HfO2 (Pca21), V migration by the interstitial mechanism, path: the lowest for long-range travel along one line, charge +2 by PBEsol (remark: depends on the cell's size; the supercell may bias an open shell's anisotropy; not checked against measurements) → rate of change of the diffusion barrier with equibiaxial tensile strain in the (001) plane 47 meV/%, strain derivative of the migration barrier for uniaxial stress along [100] (tensile strain positive) 23 meV/%